Task: estimate the mBJ result for Rb₂CaH₄ (I4/mmm) ((110) in-plane biaxial strain of -2%) (remark: doubtful).
Answer: mean electron mass 1.03 electron masses

Q: What does DFT (PBEsol) give for BaPbSn₂O₆ (P4/mmm)?
A: The mean electron mass is 0.17 electron masses.